Calculated properties

LaRhPdGa2 intermetallic in I-4m2, Si dopant on a Ga site (SiGa), 1 out of 10; PET-MAD-S 1.6 (machine-learned potential) (remark: doubtful: it relaxed to a cell whose proportions differ from the given one's by over 8%); ΔE_sub -0.41 eV
Ti2CAs in R-3m, Mn dopant on a Ti site (MnTi), 1 out of 14; HSE (remark: doubtful: it includes the strain energy of another functional's geometry); ΔE_sub 3.83 eV
Rb2NaCuF6 in Fm-3m, Cd substituting for Cu, 1 in 4; WC (remark: doubtful: it includes the strain energy of another functional's geometry); ΔE_sub -0.17 eV
hafnium titanium boride HfTi2B4 in Immm, Zr dopant on a Ti site (ZrTi), 1 out of 10; HSE; ΔE_sub 0.65 eV
vanadium phosphide V3P in Pm-3n, As dopant on a P site (As_P), 1 out of 8; PET-MAD-S 1.6 (machine-learned potential); ΔE_sub 0.82 eV
indium gallium nitride InGa3N4 in Pmm2, C dopant on a N site (CN) (next to 2 Ga and 2 In), 1 out of 16; LDA (remark: doubtful: it includes the strain energy of another functional's geometry); ΔE_sub 3.89 eV
ferroelectric LiTaO3 in R3c, S substituting for O, 1 in 24; r²SCAN; ΔE_sub 4.52 eV
MgBeSi2As4 in I-4, Sb dopant on a Si site (SbSi) (site 2 of 2), 1 out of 16; HSE (remark: doubtful: it includes the strain energy of another functional's geometry); ΔE_sub 1.46 eV
beryllium lanthanum lutetium sulfide BeLa3LuS7 in P63, P dopant on a S site (PS) (site 1 of 3), 1 out of 14; PET-OMat-S+D3(BJ) (machine-learned potential); ΔE_sub 3.13 eV
Sn2SiGe3 in P1, Sb dopant on a Ge site (SbGe) (site 3 of 6), 1 out of 12; SevenNet-0 (machine-learned potential); ΔE_sub 0.32 eV
SrAl12 in C2/m, Zn substituting for Al (site 3 of 3), 1 in 24; HSE; ΔE_sub -0.02 eV
silicon(IV) oxide in P21/c, B dopant on a Si site (BSi) (site 3 of 4), 1 out of 16; r²SCAN; ΔE_sub 4.70 eV
Cd3SnTe4 in I-42m, Al substituting for Sn, 1 in 4; BEEF-vdW (remark: doubtful: it includes the strain energy of another functional's geometry); ΔE_sub 0.03 eV
chalcopyrite cadmium tin diarsenide, Li dopant on a Cd site (LiCd), 1 out of 8; SG4 (remark: doubtful); ΔE_sub -0.08 eV
Pt3Pd7 in P-1, Ag substituting for Pd (site 1 of 4), 1 in 21; GGA-PBEsol; ΔE_sub 0.10 eV
yttrium ruthenium zinc carbide YRu2Zn2C in P4/mmm, P dopant on a C site (PC), 1 out of 4; r2SCAN+SOC (remark: doubtful: it includes the strain energy of another functional's geometry); ΔE_sub -1.03 eV
lead tin zinc sulfide PbSn2ZnS4 in P1, Cu dopant on a Zn site (CuZn), 1 out of 4; PET-OMat-S (machine-learned potential); ΔE_sub 1.25 eV
Cu2ZnSnS4 in I-42m, Lu substituting for Sn, 1 in 4; PET-OMAD-S (machine-learned potential); ΔE_sub -2.61 eV
indium gallium selenide InGa3Se4, Ge dopant on a Ga site (GeGa) (site 3 of 3) in a sheet, 1 out of 12; HSE (remark: doubtful: it includes the strain energy of another functional's geometry); ΔE_sub 2.09 eV
strontium platinum palladium arsenide SrPtPd2As in C2/m, Y dopant on a Sr site (YSr), 1 out of 6; r²SCAN; ΔE_sub -0.67 eV
aluminum zirconium carbide Al4Zr2C5 in R-3m, Ag dopant on a Zr site (AgZr), 1 out of 6; HSE (remark: doubtful: it includes the strain energy of another functional's geometry); ΔE_sub 7.70 eV
BiSb3Te3 in C2/m, S dopant on a Te site (STe) (next to 3 Sb), 1 out of 18; vdW-DF3-opt1; ΔE_sub -0.15 eV
hafnium zirconium titanium nitride HfZr5TiN7 in Cm, O dopant on a N site (ON) (site 6 of 7), 1 out of 21; HSE; ΔE_sub -1.31 eV
manganese cobalt silicide MnCo2Si in P4/mmm, As dopant on a Si site (AsSi), 1 out of 8; r2SCAN+rVV10; ΔE_sub 1.15 eV
strontium tantalum aluminum oxide Sr3TaAl2O9 in P-3m1, Hf dopant on a Sr site (HfSr) (site 2 of 2), 1 out of 9; GGA-PBEsol (remark: doubtful: two programs disagree under PBEsol); ΔE_sub -2.80 eV
palladium sulfide Pd3S in Cmcm, P dopant on a S site (PS), 1 out of 8; BEEF-vdW (remark: doubtful: it includes the strain energy of another functional's geometry); ΔE_sub -0.52 eV
mercury zinc selenide HgZnSe2 in I-42d, Bi dopant on a Hg site (BiHg), 1 out of 10; HSE; ΔE_sub 1.69 eV
K3TeH in Pm-3m, S substituting for Te, 1 in 8; r²SCAN; ΔE_sub 0.43 eV
Ti4CrGa3 intermetallic in I4/mmm, vanadium dopant on a Ti site, 1 out of 16; MS-PBEl (remark: doubtful: it includes the strain energy of another functional's geometry); ΔE_sub 0.71 eV
Ge8SSe5Te2 in Pm, P substituting for Te (site 2 of 2), 1 in 4; BEEF-vdW; ΔE_sub 1.03 eV
Au2Ag3In2 intermetallic in C2/m, Pd dopant on an Ag site (PdAg) (next to 5 Ag, 4 Au and 3 In), 1 out of 12; LDA (remark: doubtful: it includes the strain energy of another functional's geometry); ΔE_sub -0.53 eV
tantalum telluride Ta2Te3, Se dopant on a Te site (SeTe) (site 1 of 3) in a sheet, 1 out of 18; GGA-PBEsol; ΔE_sub -0.67 eV